formula	system	method	remark	minimum Hf–Br bond length [angstrom]	distance from Hf to its farthest bonded Br neighbor [angstrom]	distance from Hf to the nearest surface O atom [angstrom]	longest adsorbate–surface Hf–O bond [angstrom]	height along the surface normal, measured from the adsorbate-free slab's topmost heavy atom [angstrom]
OSiMe3- and OH-terminated amorphous SiO2 (2.1 and 2.1 per nm², respectively)	Hf atom (bonded to 4 Br, and to 2 O of the surface) of intact adsorbed HfBr4, adsorption density 0.69 nm⁻²	r²SCAN+rVV10	one small patch, and a learned potential made the glass; the surface is metastable, as it has a lower form	2.48	2.57	2.29	2.37	-1.5